1. ordered AlTeCl₀.₅I₀.₅ [Cm, no. 8], Ti(Al) (next to 1 Cl), 1 in every 12 substituted: PBEsol+SOC total spin magnetic moment of the cell 1.001 Bohr magnetons, highest spin moment of any atom 0.859 Bohr magnetons, largest single-atom μ_orb (magnitude) 0.007 Bohr magnetons
2. TlHSnF₆ [P1, no. 1], In(Sn), 1 in every 4 substituted: DFT (PBEsol) total spin magnetic moment of the cell 1 Bohr magnetons, highest spin moment of any atom 0.264 Bohr magnetons
3. β-Mn₃Al₉Si, Mg(Mn), 1 in every 6 substituted: SOGGA (remark: doubtful: the moment doesn't fit the electron count, so bands are partly filled on this k-mesh) total spin magnetic moment of the cell 2.708 Bohr magnetons, highest spin moment of any atom 0.819 Bohr magnetons
4. double perovskite La₂CoPtO₆, Bi(Co), 1 in every 4 substituted: hybrid DFT (HSE06) total spin magnetic moment of the cell 8 Bohr magnetons, highest spin moment of any atom 2.668 Bohr magnetons
5. CsLiSeO₄ [F4̄3m, no. 216], V(Se)⁰, 56-atom host supercell: DFT (LDA) (remark: doubtful: the cell's symmetry or starting geometry may have kept it from a lower structure) total spin magnetic moment of the cell 6 Bohr magnetons, highest spin moment of any atom 1.209 Bohr magnetons
6. Ca₆TiO₈ [Fm3̄m, no. 225], Ti(Ca)⁰, 30-atom host supercell: revPBE0 total spin magnetic moment of the cell 2 Bohr magnetons, highest spin moment of any atom 0.918 Bohr magnetons
7. CdAs2 [I4122], Hf substituting for Cd, 1 in 8: DFT (LDA) (remark: doubtful) total spin magnetic moment of the cell 0.112 Bohr magnetons, highest spin moment of any atom 0.036 Bohr magnetons
8. Fe₃O₄ [Cmcm, no. 63], Si(Fe) (site 1 of 2), 1 in every 18 substituted: hybrid DFT (HSE06) (remark: not the ground state) total spin magnetic moment of the cell 78 Bohr magnetons, highest spin moment of any atom 4.102 Bohr magnetons